Computed values

Compound, Space group, Functional, Result
Sc-Mg-Zr compound ScMg2Zr4, Cmmm, r²SCAN, magnetization 0.096 T; electron spin polarisation at εF 1 %
Dy2ReC2 (dysprosium rhenium carbide), Pnma, r²SCAN, E_form -0.58 eV atom⁻¹
La4SiPSe2, P2/m, r²SCAN+rVV10, elastic stiffness C11 123 GPa; elastic stiffness C12 37.9 GPa; elastic stiffness C13 51.1 GPa; elastic stiffness C22 124 GPa; elastic stiffness C23 51.8 GPa; elastic stiffness C33 105 GPa
CaScMg6, P-6m2, r²SCAN, bulk resistivity times mean free path along the axis where the product is largest 15.3 ×10⁻¹⁶ Ω m²